B3LYP-D4/C-PCM with no outer waters run on aqueous [WO2(C6H5O3)(OH)(H2O)], distorted octahedral, singlet, ligand bound by 1 carbonyl O and 1 phenolic O; ligand, in any protonation state: maltolate finished: bond length from W to the ligand's phenolic O = 2.020 Å, bond length from W to the ligand's carbonyl O = 2.220 Å, shortest bond length from W to oxo = 1.736 Å, longest bond length from W to oxo = 1.741 Å, d(W–OH) = 1.919 angstrom, bond length R(W–OH₂) = 2.408 angstrom